r²SCAN+rVV10 gives YSr3O4 (space group P2/c) a reflectance difference between polarizations at 633 nm of 4 points, an imaginary part of the interband dielectric function averaged over 800–2500 nm of 1.0, a mean absorption cross section per unit volume of a small sphere in water at wavelengths from 700 to 1350 nm of 55.4 μm² per μm³ and a mean absorption cross section per unit volume of a small sphere in water at wavelengths from 400 to 700 nm of 4.4 μm² per μm³.

r²SCAN+rVV10 predicts that Sn12AgPd11Mg9Li15 (space group P3m1) (wavelength: 633, thickness: 10) has a reflectance difference between polarizations at 633 nm of 1 points and a CIELAB a* − b* of 75.

r²SCAN+rVV10 predicts that Cu5Rb3Se5 (space group C222_1) (wavelength: 633, thickness: 10) has a reflectance difference between polarizations at 633 nm of 6 points.

r2SCAN predicts that Y3CaO2N2 (space group P4/mmm) has a reflectance difference between polarizations at 633 nm of 34 points, an imaginary part of the interband dielectric function averaged over 800–2500 nm of 2.1, a mean absorption cross section per unit volume of a small sphere in water at wavelengths from 700 to 1350 nm of 41.9 μm² per μm³ and a mean absorption cross section per unit volume of a small sphere in water at wavelengths from 400 to 700 nm of 7.8 μm² per μm³.

PBEsol gives YSiS (space group P3m1) (wavelength: 633, thickness: 10) a reflectance difference between polarizations at 633 nm of 6 points and a CIELAB a* − b* of 24.

r²SCAN+rVV10 gives TiAlN2 (space group P4/nmm) a reflectance difference between polarizations at 633 nm of 36 points.

r2SCAN predicts that Hf2YCaN4 (space group Imma) has a reflectance difference between polarizations at 633 nm of 2 points, an imaginary part of the interband dielectric function averaged over 800–2500 nm of 0.8, a mean absorption cross section per unit volume of a small sphere in water at wavelengths from 700 to 1350 nm of 35.5 μm² per μm³ and a mean absorption cross section per unit volume of a small sphere in water at wavelengths from 400 to 700 nm of 4.3 μm² per μm³.

r2SCAN gives GaCu32Li16Ge3Si12 (space group Im-3m) a reflectance difference between polarizations at 633 nm of 0 points and a CIELAB a* − b* of 64.

r2SCAN predicts that SrK3Si8 (space group P6/mmm) has a reflectance difference between polarizations at 633 nm of 42 points and a CIELAB a* − b* of 52.

r2SCAN gives BiO2 (space group P4_2/mnm) a reflectance difference between polarizations at 633 nm of 1 points, an imaginary part of the interband dielectric function averaged over 800–2500 nm of 1.3, a mean absorption cross section per unit volume of a small sphere in water at wavelengths from 700 to 1350 nm of 26.7 μm² per μm³ and a mean absorption cross section per unit volume of a small sphere in water at wavelengths from 400 to 700 nm of 7.7 μm² per μm³.

r2SCAN predicts that Y14Cu2P6S7 (space group R-3m) has a reflectance difference between polarizations at 633 nm of 7 points, an imaginary part of the interband dielectric function averaged over 800–2500 nm of 8.1, a mean absorption cross section per unit volume of a small sphere in water at wavelengths from 700 to 1350 nm of 24.2 μm² per μm³ and a mean absorption cross section per unit volume of a small sphere in water at wavelengths from 400 to 700 nm of 16.3 μm² per μm³.

r2SCAN gives Ni2CaSrH6 (space group Fm-3m) a reflectance difference between polarizations at 633 nm of 0 points, an imaginary part of the interband dielectric function averaged over 800–2500 nm of 3.1, a mean absorption cross section per unit volume of a small sphere in water at wavelengths from 700 to 1350 nm of 36.0 μm² per μm³ and a mean absorption cross section per unit volume of a small sphere in water at wavelengths from 400 to 700 nm of 16.8 μm² per μm³.

r²SCAN+rVV10 predicts that TaGa2O3 (space group P-31m) has a reflectance difference between polarizations at 633 nm of 74 points.

r2SCAN gives TaKO2F (space group P3_121) a reflectance difference between polarizations at 633 nm of 31 points, an imaginary part of the interband dielectric function averaged over 800–2500 nm of 6.4, a mean absorption cross section per unit volume of a small sphere in water at wavelengths from 700 to 1350 nm of 32.4 μm² per μm³ and a mean absorption cross section per unit volume of a small sphere in water at wavelengths from 400 to 700 nm of 34.3 μm² per μm³.

r2SCAN gives BiSr2BaF4 (space group P4/mmm) a reflectance difference between polarizations at 633 nm of 70 points, an imaginary part of the interband dielectric function averaged over 800–2500 nm of 0.1, a mean absorption cross section per unit volume of a small sphere in water at wavelengths from 700 to 1350 nm of 41.4 μm² per μm³ and a mean absorption cross section per unit volume of a small sphere in water at wavelengths from 400 to 700 nm of 4.1 μm² per μm³.

r2SCAN predicts that Rb3Cs8O4 (space group P-3m1) has a reflectance difference between polarizations at 633 nm of 5 points.

r2SCAN gives ReMgC2 (space group P6_3/mmc) (wavelength: 633, thickness: 10) a reflectance difference between polarizations at 633 nm of 10 points.

r2SCAN gives ErCa3O4 (space group Pm-3m) a reflectance difference between polarizations at 633 nm of 0 points, an imaginary part of the interband dielectric function averaged over 800–2500 nm of 1.1, a mean absorption cross section per unit volume of a small sphere in water at wavelengths from 700 to 1350 nm of 45.8 μm² per μm³ and a mean absorption cross section per unit volume of a small sphere in water at wavelengths from 400 to 700 nm of 18.0 μm² per μm³.

r2SCAN predicts that Th4La3N7 (space group R3) has a reflectance difference between polarizations at 633 nm of 5 points and a CIELAB a* − b* of 42.

r2SCAN gives Ta4Sr3KO12 (space group P4/mmm) a reflectance difference between polarizations at 633 nm of 3 points, an imaginary part of the interband dielectric function averaged over 800–2500 nm of 0.3, a mean absorption cross section per unit volume of a small sphere in water at wavelengths from 700 to 1350 nm of 55.8 μm² per μm³ and a mean absorption cross section per unit volume of a small sphere in water at wavelengths from 400 to 700 nm of 9.3 μm² per μm³.

r²SCAN+rVV10 gives HfSc3N4 (space group Cmmm) a reflectance difference between polarizations at 633 nm of 0 points.

r2SCAN gives Nb4Ca2SrNaO12 (space group Pmmn) a reflectance difference between polarizations at 633 nm of 42 points, an imaginary part of the interband dielectric function averaged over 800–2500 nm of 0.6, a mean absorption cross section per unit volume of a small sphere in water at wavelengths from 700 to 1350 nm of 49.0 μm² per μm³ and a mean absorption cross section per unit volume of a small sphere in water at wavelengths from 400 to 700 nm of 2.9 μm² per μm³.

r2SCAN gives SrLiS (space group P4/nmm) a reflectance difference between polarizations at 633 nm of 14 points and a CIELAB a* − b* of -5.0.